Simulation summary

1. MgMo4Ir5 (space group P4/mmm, No. 123): r2SCAN+SOC density of states within about 0.2 eV of the Fermi energy 0.514 states/eV per atom
2. La6In2N, (111) film, about 12 Å thick (on the ordered crystal's own axes), with Ga for the outermost In: r²SCAN density of states within about 0.2 eV of the Fermi energy 1.134 states/eV per atom
3. Nb3In (space group P4/mmm, No. 123), (1 1 0) slab, 12.0 Å film: HSE12s density of states within about 0.2 eV of the Fermi energy 0.698 states/eV per atom
4. NiCu5 (space group Amm2), (010) surface, 5.0 Å film: GGA-PBEsol density of states within about 0.2 eV of the Fermi energy 0.513 states/eV per atom
5. Y2CuO4 (space group Cmce, No. 64), (1 1 0) slab, 4.9 Å film: HSE06 density of states within about 0.2 eV of the Fermi energy 0.192 states/eV per atom
6. BaMn2Bi2 (space group I4/mmm), (101) surface, 8.6 Å film: HSEsol (remark: not the ground state) density of states within about 0.2 eV of the Fermi energy 0.212 states/eV per atom, spin polarization near E_F -16.37 %, maximum site-projected spin moment 4.452 Bohr magnetons
7. TaW3N4 (space group P-6m2), (11-20) surface, 5.7 Å film: r2SCAN+SOC density of states within about 0.2 eV of the Fermi energy 0.450 states/eV per atom
8. RhPtNi2 (space group P4mm, No. 99): GGA-PBEsol density of states within about 0.2 eV of the Fermi energy 1.819 states/eV per atom, mean Fermi velocity ⟨v_F⟩ 2.384 10⁵ m/s, spin polarization near E_F -16.30 %, maximum site-projected spin moment 0.475 Bohr magnetons
9. SrCuZnGe2 (space group P4/nmm, No. 129), (1 0 0) slab, 6.4 Å film: GGA-PBEsol (remark: doubtful) density of states within about 0.2 eV of the Fermi energy 0.459 states/eV per atom
10. LaPdGe2Si (space group I4mm), (100) surface, 11.1 Å film: rev-vdW-DF2 density of states within about 0.2 eV of the Fermi energy 0.433 states/eV per atom
11. YIr3 (space group C2/m, No. 12), (1 0 0) slab, 8.6 Å film: r²SCAN density of states within about 0.2 eV of the Fermi energy 0.891 states/eV per atom
12. IrRh2Pt (space group R-3m), (11-20) surface, 4.1 Å film: GGA-PBEsol density of states within about 0.2 eV of the Fermi energy 2.353 states/eV per atom